Simulation summary

r²SCAN gives PuLi2Cl6 [P42/mnm] a formation energy of -2.08 eV/atom. r²SCAN+rVV10 predicts that SiH2S [Pmmn] has a formation energy of -0.28 eV/atom. r²SCAN+rVV10 gives ZrTi2Se6 [C2/m] a formation energy of -1.37 eV/atom. r²SCAN+U predicts that CoMn2P3O12 [P-1] has a formation energy of -2.18 eV/atom. r²SCAN predicts that NaNpTe2O8 [P-1] has a formation energy of -1.81 eV/atom. r²SCAN gives Zn2IrRuCo2Ta2 [P-4m2] a formation energy of -0.37 eV/atom. r²SCAN predicts that FeY [Pnma] has a formation energy of 0.11 eV/atom. r²SCAN gives PuNaK2F6 [P21/c] a formation energy of -3.41 eV/atom.